First-principles data

crystal, functional, remark, result
gas-phase dissociation SbH2(SiMe3)⁻ → SbH(SiMe3)⁻ + H, ωB97M-V//ωB97X-D3(BJ), not checked against measurements; the ion is at best metastable, dissociation energy D_0 0.72 eV
gas-phase reaction SeMe(NEt2) → SeMe + NEt2, a collision-limit estimate on CCSD(T)//PBE0-D3(BJ), not checked against measurements, log10 of the upper limit to the high-pressure-limit rate constant (s⁻¹) at 200 °C -3.3; log10 of the upper limit to the high-pressure-limit rate constant (s⁻¹) at 300 °C 0.6; log10 of the upper limit to the high-pressure-limit rate constant (s⁻¹) at 400 °C 3.3